Calculated properties

CC(C)O* → CCO* + C* on Ru(10-15) by r2SCAN+rVV10//rev-vdW-DF2 (remark: not checked against measurements) => surface reaction energy ΔE, each adsorbate in its own cell -0.67 eV
surface decomposition of Al(CH3O)I* to Al(CH3O)* + I* on the Al termination of Al3Ta(110) by optB88-vdW//rev-vdW-DF2 (remark: this method puts whole depositions too far uphill) => surface reaction energy ΔE, each adsorbate in its own cell 0.62 eV
amorphous Al2O3 with 7.2 OH/nm², reaction O-H* + Hf(NMe2)4 → O-Hf(NMe2)3* + HNMe2 (Hf(NMe2)4 = tetrakis(dimethylamido)hafnium) at a full inhibitor layer of acetic acid (bound by AcOH + OH* → C2H3O2* + H2O; 5.4 per nm²), 1.11 nm² of surface per supercell by HSE06-D3(BJ)//r2SCAN+rVV10 (remark: not checked against measurements; a surface atom is drawn up, over an unknown barrier; one patch of a glass that a learned potential made; the reference layer relaxed to a lower form; the slab has a lower form) => reaction energy from the separated reactants to the adsorbed products 0.73 eV, reaction energy between isolated reactants and isolated products 0.82 eV
Si(110), with one H on each top Si atom, reaction Si-H* + PH2(tBu) → Si-PH2* + isobutane (PH2(tBu) = (tert-butyl)phosphine), 1.25 nm² cell by optB88-vdW//r2SCAN+rVV10 (remark: not checked against measurements) => reaction energy between isolated reactants and isolated products -0.65 eV
ligand dissociation step (cyclo[C(CH2)CHCHCHCH])Rh(CHD)(ad) → cyclo[C(CH2)CHCHCHCH](ad) + Rh(CHD)(ad) on the (111) facet of Rh, chd: 1,3-cyclohexadiene by RPBE//rev-vdW-DF2 (remark: this method puts whole depositions too far uphill) => surface reaction energy ΔE, each adsorbate in its own cell -0.85 eV
reaction HI* → H* + I* on Al-terminated θ-CuAl2(001) precovered with 13.7 O per nm², slab area 1.46 × 10⁻¹⁴ cm² per cell by RPBE//rev-vdW-DF2 (remark: not checked against measurements; the surface itself rearranges; the layer rearranges into a lower form than its reference; an adsorbed state may be short-lived; the layer has a lower arrangement that the search missed; may include a further rebuilding of the surface) => surface reaction energy ΔE, each adsorbate in its own cell -2.80 eV
Mo(NH)Cl* → MoCl* + NH* on the Mo/N-terminated β-Mo2N(001) surface by rev-vdW-DF2 (remark: this method puts whole depositions too far uphill) => surface reaction energy ΔE, each adsorbate in its own cell 0.52 eV
Cu2O(100) with 5.6 bridging OH per nm² (a model of copper's native oxide), carrying the product of O-H* + Ru(PhEt)(Et-chd) → O-Ru(PhEt)(Et-chd·H)*, reaction Ru(PhEt)(Et-chd·H)* + H2 → Ru(Et-chd·H)(H2)* + PhEt, 1.43 nm² of surface per supercell by r2SCAN+rVV10 (remark: not checked against measurements) => reaction energy between isolated reactants and isolated products 0.77 eV